| Crystal | Space group | Case | Method | Result |
|---|---|---|---|---|
| Fe2PtPd | I4/mmm, no. 139 | - | optB88-vdW | magnetic moment 1.66 Bohr magnetons per atom |
| ZrWS4 | P-6m2, no. 187 | +1% biaxial strain in the (0001) plane | PBE+D3(BJ) | lattice constant a 3.361 Å; lattice parameter c 12.02 Å; mass per unit volume 5.694 g/cm3; mean distance to the closest neighbouring atom 2.492 Å; shortest S nearest-neighbour distance 2.456 Å; longest S bond length in the first coordination shell 2.528 Å |
| LuRuB | P-62m, no. 189 | -1% biaxial strain in the (0001) plane | PET-OMAD-S (machine-learned potential) | average volume per atom 13.5 Å^3/atom |
| PbMgSeTe | R3m, no. 160 | - | HSE06@PBE | calculated E_g^dir 1.383 eV |
| CsCl-type SiRu | - | -1.6% biaxial strain in the (001) plane | PET-OMat-S (machine-learned potential) | lowest ω_opt(Γ) (< 0 if imaginary) 249.1 cm-1 |
| Ba5Mg4Eu4 | I4/m, no. 87 | - | PBE+U | average volume per atom 46.6 Å^3/atom |
| Pb2FeBiO6 | P4/mmm, no. 123 | on the lattice of Pb2FeNbO6 | PBEsol | mean distance to the closest neighbouring atom 2.063 Å; average of the 6 shortest interatomic distances from the Bi site 2.026 Å |
| GaAlAs2 | P3m1, no. 156 | - | PW91 | average volume per atom 23.9 Å^3/atom |